First-principles data

NO2 (P-1), at 4 GPa
functional: SevenNet-l3i5+D3(BJ) (machine-learned potential)
lowest ω_opt(Γ) (< 0 if imaginary): 122.2 1/cm